{"compound": "CaScGa", "space_group": "Pnma", "method": "r²SCAN", "average Ca Bader charge [e]": 1.30, "average Sc Bader charge [e]": 1.32, "average Ga Bader charge [e]": -2.62}
{"compound": "Sr2Pt4Ga3Sn", "space_group": "P-4m2", "method": "r²SCAN", "average Sr Bader charge [e]": 1.45, "average Pt Bader charge [e]": -1.23, "average Ga Bader charge [e]": 0.50, "average Sn Bader charge [e]": 0.54}
{"compound": "BaEuCu2S2F2", "space_group": "P4mm", "method": "r²SCAN", "average Ba Bader charge [e]": 1.56, "average Eu Bader charge [e]": 1.60, "average Cu Bader charge [e]": 0.42, "average S Bader charge [e]": -1.16, "average F Bader charge [e]": -0.84}
{"compound": "SrGeSe3", "space_group": "P21/c", "method": "r2SCAN+rVV10", "average Sr Bader charge [e]": 1.55, "average Ge Bader charge [e]": 1.00, "average Se Bader charge [e]": -0.85}
{"compound": "La5AgIn4", "space_group": "P4/mmm", "method": "r²SCAN", "average La Bader charge [e]": 1.19, "average Ag Bader charge [e]": -1.19, "average In Bader charge [e]": -1.19}
{"compound": "ScZr2TiBi2", "space_group": "I4mm", "method": "r²SCAN", "average Sc Bader charge [e]": 1.36, "average Zr Bader charge [e]": 0.57, "average Ti Bader charge [e]": 0.85, "average Bi Bader charge [e]": -1.68}
{"compound": "TiNbMo6", "space_group": "Amm2", "method": "r²SCAN", "average Ti Bader charge [e]": 1.19, "average Nb Bader charge [e]": 0.58, "average Mo Bader charge [e]": -0.30}
{"compound": "Sc4Au5Zn", "space_group": "P4/mmm", "method": "r²SCAN", "average Sc Bader charge [e]": 1.67, "average Au Bader charge [e]": -1.42, "average Zn Bader charge [e]": 0.43}
{"compound": "Li2CaMnCl6", "space_group": "R3", "method": "r2SCAN+U", "average Li Bader charge [e]": 0.92, "average Ca Bader charge [e]": 1.60, "average Mn Bader charge [e]": 1.48, "average Cl Bader charge [e]": -0.82}
{"compound": "GeSi3O8", "space_group": "P3221", "method": "r²SCAN", "average Ge Bader charge [e]": 2.61, "average Si Bader charge [e]": 3.36, "average O Bader charge [e]": -1.59}
{"compound": "LiCaWF8", "space_group": "I-4", "method": "r2SCAN+U", "average Li Bader charge [e]": 0.92, "average Ca Bader charge [e]": 1.71, "average W Bader charge [e]": 3.19, "average F Bader charge [e]": -0.73}
{"compound": "Ni2FeTe3", "space_group": "P21/m", "method": "r2SCAN+rVV10", "average Ni Bader charge [e]": -0.05, "average Fe Bader charge [e]": 0.62, "average Te Bader charge [e]": -0.18}
{"compound": "Mg2Pd3Si2", "space_group": "R3m", "method": "r²SCAN", "average Mg Bader charge [e]": 1.62, "average Pd Bader charge [e]": -1.06, "average Si Bader charge [e]": -0.04}
{"compound": "BaCoNiAs2", "space_group": "I-4m2", "method": "r²SCAN", "average Ba Bader charge [e]": 1.30, "average Co Bader charge [e]": 0.25, "average Ni Bader charge [e]": 0.03, "average As Bader charge [e]": -0.79}
{"compound": "C3H7ClN6", "space_group": "C2/m", "method": "r2SCAN+rVV10", "average C Bader charge [e]": 1.75, "average H Bader charge [e]": 0.50, "average N Bader charge [e]": -1.33, "average Cl Bader charge [e]": -0.78}
{"compound": "Pt3CuZn4", "space_group": "I4/mmm", "method": "r²SCAN", "average Pt Bader charge [e]": -0.78, "average Cu Bader charge [e]": 0.11, "average Zn Bader charge [e]": 0.56}
{"compound": "Ce8CoS17", "space_group": "C2/m", "method": "r²SCAN", "average Ce Bader charge [e]": 1.96, "average Co Bader charge [e]": 0.89, "average S Bader charge [e]": -0.97}
{"compound": "Ti9InAl2", "space_group": "P4/mmm", "method": "r²SCAN", "average Ti Bader charge [e]": 0.48, "average In Bader charge [e]": -1.63, "average Al Bader charge [e]": -1.34}
{"compound": "La2AgInS5", "space_group": "Cmc21", "method": "r²SCAN", "average Ag Bader charge [e]": 0.40, "average La Bader charge [e]": 1.95, "average In Bader charge [e]": 1.37, "average S Bader charge [e]": -1.13}
{"compound": "C13H11ClO4", "space_group": "P-1", "method": "r2SCAN+rVV10", "average C Bader charge [e]": 0.32, "average H Bader charge [e]": 0.08, "average O Bader charge [e]": -1.20, "average Cl Bader charge [e]": -0.30}
{"compound": "RbIn5S8", "space_group": "C2/m", "method": "r²SCAN", "average Rb Bader charge [e]": 0.86, "average In Bader charge [e]": 1.43, "average S Bader charge [e]": -1.00}
{"compound": "CsRbSnTeS2", "space_group": "C2/m", "method": "r2SCAN+rVV10", "average Cs Bader charge [e]": 0.81, "average Rb Bader charge [e]": 0.81, "average Sn Bader charge [e]": 1.33, "average Te Bader charge [e]": -0.82, "average S Bader charge [e]": -1.06}
{"compound": "MnNi2Au", "space_group": "P4/mmm", "method": "r²SCAN", "average Mn Bader charge [e]": 0.84, "average Ni Bader charge [e]": 0.00, "average Au Bader charge [e]": -0.84}
{"compound": "Cs2WSe4", "space_group": "Pnma", "method": "r2SCAN+rVV10", "average Cs Bader charge [e]": 0.81, "average W Bader charge [e]": 1.48, "average Se Bader charge [e]": -0.78}